DFT results

Crystal; Symmetry; Functional; Result
InCs3Br6; P4_2/m; r²SCAN+rVV10 shifted to the HSE06 gap; "long-wavelength refractive index 1.81; ion-clamped dielectric constant 3.28; RI at 589 nm 1.85; Δn(λ → ∞) 0.007; optical birefringence at 589 nm 0.007; Abbe no. 27"
Ag3PtBa6; P2_1/c; r²SCAN; "Ba 5p electron count per atom (filled states) 6.0; barycentre of the filled part of the Ba 5p band referenced to the Fermi energy -14.43 eV; Pt 5d electron count per atom (filled states) 9.5; barycentre of the filled part of the Pt 5d band referenced to the Fermi energy -3.15 eV; Ag 4d electron count per atom (filled states) 9.9; barycentre of the filled part of the Ag 4d band referenced to the Fermi energy -4.90 eV"